First-principles data

CuAu-ordered Ga$_{0.5}$Al$_{0.5}$As, substitutional rhodium impurity at the gallium site (RhGa), alloy with an ordered atomic arrangement
functional: r²SCAN
remark: this charge state isn't settled
d$_{NN}$(Rh–As) at q = 0: 2.41 Å
off-centre displacement of the Rh atom at charge 0: 0.01 Å
d$_{NN}$(Rh–As) at q = -1: 2.44 Å
off-centre displacement of the Rh atom at charge -1: 0.02 Å